DFT results

aminated monoclinic HfO2(001), with 3.8 bridging NH2 and 3.8 bridging OH per nm², recoil ejection of NH2 from the surface, kick along the outward normal to the group NH2 as a whole, which has 2 N-Hf bonds to the surface and whose N lies 0.82 Å below the highest atom, 1.06 nm² cell at 0 K by DFT-r2SCAN => mean length of its N-Hf bonds to the surface (before the kick) 2.25 Å, mean N-H bond length within the group (before the kick) 1.02 Å, initial net Bader charge of the group -0.58 e, q_Bader of the kicked N (before the kick) -1.41 e, mean Bader charge on the bonded Hf neighbors before the kick 2.58 e